Ba₂RhCuSb₂ (P-6m2) | r2SCAN+rVV10 | unscreened intraband plasma energy 3.67 eV | lowest of the three principal unscreened plasma energies 0.45 eV | first (lowest) plasmon energy 11.19 eV | fraction of incident sunlight absorbed by an opaque specimen 56 % | luminous transmittance T_lum for a 10 nm thin film 43 % | hyperbolic bandwidth 0.51 eV
SrMnPF (P4/nmm) | r2SCAN shifted to the HSE06 gap | n⊥c (λ = 589 nm) 3.38 | refractive index along the c axis at 589 nm 2.53
Sc₃Fe₇B₂ (R-3m) | r2SCAN | net magnetic moment μ 1.05 μB per atom
LaCoAs₂ (P4/nmm) | HSE06 | calculated band-gap energy 0.00 eV
Li3In(AsO4)2 (C2/m) | HSE06 | calculated lowest direct bandgap 4.49 eV | calculated band gap with SOC 4.47 eV
Ba₂Pt₂Al (C2/c) | r2SCAN | unscreened intraband plasma energy 2.16 eV | lowest of the three principal unscreened plasma energies 1.78 eV | first (lowest) plasmon energy 16.56 eV | quasi-static Q_LSPR (−ε1/ε2) at 633 nm 0.37 | fraction of incident sunlight absorbed by an opaque specimen 44 % | luminous transmittance T_lum for a 10 nm thin film 36 %
neptunocene (C₁₆H₁₆Np) | r2SCAN+rVV10 | average Bader volume per Np atom 18.8 Å^3 | average Bader volume per C atom 11.2 Å^3 | average Bader volume per H atom 6.5 Å^3
ZrCoNi₂ (P4/mmm) | r2SCAN | C_abs/V of a small sphere in water (400–700 nm) 7.8 μm²/μm³ | C_abs/V of a small sphere in water (700–1350 nm) 2.4 μm²/μm³
NaBa₄Pu₃O₁₂ (C2/m) | r2SCAN | NN Pu–O separation 1.98 Å | NN Na–O separation 2.39 Å | NN Ba–O separation 2.65 Å
ZrFeCo₄ (F-43m) | r2SCAN (remark: metallic, and in good metals electrons carry most of the heat) | bulk-to-shear modulus ratio 2.53 | longitudinal wave velocity 5.80 km s⁻¹ | transverse sound velocity 2.95 km s⁻¹ | average speed of sound 3.30 km s⁻¹ | characteristic Debye temperature Θ 421 K | minimal lattice thermal conductivity (k_min) 1.2 W/(m K)
Mg7Zn3 (C2/m) | r2SCAN | interband ε2 at 3 eV 4.6 | interband ε2 at 5 eV 0.91
Sc8Ge3Te4Se (R-3m) | r2SCAN | average net Bader charge per Sc atom 1.60 e | average net Bader charge per Ge atom -1.98 e | average net Bader charge per Te atom -1.33 e | average net Bader charge per Se atom -1.49 e